First-principles data

Formula	Space group	Functional	N(E) within ~0.4 eV of E_F [states/eV per atom]
monoclinic Sn2Ni4Sr4SiGe5	Cm	DFT-LDA	0.496
hexagonal titanium digermanide (TiGe2)	P6222	r2SCAN-L	0.457